{"formula": "amorphous InGaZnO4 of low density (5.24 g/cm³)", "case": "O atom (bonded to 1 Ga and 2 Zn; 3.12 Å from the defect) at an O vacancy holding one H (charge -1; as H on metal; the missing O was bonded to 1 In and 2 Zn; nearest metals Zn at 1.9 Å, In at 2.4 Å, Zn at 2.8 Å, Ga at 3.2 Å and Ga at 3.4 Å)", "xc": "HSE06 on r2SCAN geometries", "remark": "such values missed their lab check; a learned potential made the glass; metals trap two of the electrons, and in HSE06 such forms are almost never as stable as charge +1", "quadrupole coupling C_Q of ¹⁷O [MHz]": 5.67}
{"formula": "CH3CH(ads) → CH2CH(ads) + H(ads) on the Rh(211) surface", "xc": "RPBE//rev-vdW-DF2", "activation barrier from the adsorbed reactant [eV]": 0.46}
{"formula": "gaseous Al(SiH3)", "case": "name: (silyl)aluminium", "xc": "ωB97M-V//ωB97X-D3(BJ)", "Al 3p share of the orbital emptied by vertical ionization [%]": 31, "Si 3p share of the orbital emptied by vertical ionization [%]": 27, "Al 3s share of the orbital emptied by vertical ionization [%]": 25, "H 1s share of the orbital emptied by vertical ionization [%]": 7, "share of the orbital emptied by vertical ionization that lies outside the free atoms' occupied shells [%]": 7, "root-mean-square radius of the orbital emptied by vertical ionization [Å]": 2.1}
{"formula": "gaseous [FeBr2]2", "xc": "PBE0-D3(BJ)", "remark": "a ground state's spin is unsure", "energy of the nonet relative to the singlet [kJ/mol]": 9.2}
{"formula": "aqueous Si-O scission with NH3 as the etching species (Si(OSiH3)F2-OSiH3 cluster for SiO2)", "case": "3 additional explicit H₂O, etchant at 1 mol L⁻¹, associative reaction path", "xc": "r2SCAN-D4/SMD//B3LYP-D4", "remark": "this method missed its lab check", "Gibbs energy of the reactant complex relative to the separated reactants (25 °C) [kJ/mol]": 31.0, "Gibbs energy of the first transition state relative to the separated reactants (Si-N forms, 25 °C) [kJ/mol]": 48.8, "Gibbs energy of the first intermediate relative to the separated reactants (adduct, 25 °C) [kJ/mol]": 13.3, "Gibbs energy of the second transition state relative to the separated reactants (Si-O forms, 25 °C) [kJ/mol]": 37.3, "Gibbs energy of the second intermediate relative to the separated reactants (adduct, 25 °C) [kJ/mol]": 16.6, "Gibbs energy of the third transition state relative to the separated reactants (3 H transfers, 25 °C) [kJ/mol]": 35.1}
{"formula": "amorphous Al2O3 with 7.2×10¹⁴ OH/cm²", "case": "reaction O-H* + AlMe2(OiPr) → O-AlMe2* + iPrOH (AlMe2(OiPr) = isopropoxodimethylaluminium) at a full inhibitor layer of bis(dimethylamino)dimethylsilane (bound by SiMe2(NMe2)2 + H* → SiC4H12N* + C2H7N; 1.8 per nm²), less one molecule per cell,, surface cell area 1.11 nm², p = 10 Pa", "xc": "transition-state theory on rev-vdW-DF2//r2SCAN+rVV10", "remark": "not checked against measurements; one patch of a glass that a learned potential made; the slab has a lower form; with estimated vibrations", "log10 of the rate constant of the reaction from the adsorbed state in s⁻¹ (250 °C)": 7.2}
{"formula": "a-GaZnO (Ga:Zn = 1:2)", "case": "Ga atom (bonded to 4 O; 3.00 Å from the defect) at an O vacancy holding one H (charge +1; as H on metal; the missing O was bonded to 4 Zn; nearest metals Zn at 1.8 Å, Zn at 2.0 Å, Zn at 2.5 Å, Zn at 3.0 Å and Ga at 3.0 Å)", "xc": "HSE06 on r2SCAN geometries", "remark": "such values missed their lab check; a learned potential made the glass", "quadrupole coupling C_Q of ⁷¹Ga [MHz]": -15.2}
{"formula": "hexagonal Ru", "sg": "No. 194", "case": "[10-10] tensile deformation with full transverse and shear relaxation", "xc": "r2SCAN", "transverse strain (perpendicular to the load and to [-12-10], at 1% tensile strain) [%]": -0.2, "transverse strain (perpendicular to the load and to [-12-10], at 2.5% tensile strain) [%]": -0.5, "transverse strain (perpendicular to the load and to [-12-10], at 5% tensile strain) [%]": -1.1, "transverse strain (perpendicular to the load and to [-12-10], at 7.5% tensile strain) [%]": -1.6, "transverse strain (perpendicular to the load and to [-12-10], at 10% tensile strain) [%]": -2.3, "transverse strain (perpendicular to the load and to [-12-10], at 12.5% tensile strain) [%]": -3.0}